Task: estimate the HISS result for an O vacancy in the near-interface region of amorphous Al$_2$O$_3$ on (001)-oriented bixbyite In$_2$O$_3$ (1.2 Å into the amorphous Al2O3 from interface 1) (remark: one site in one model; shallow levels aren't counted; a lower structure may be missing).
Answer: stable charge state across the band gap of bixbyite In$_2$O$_3$ 2 e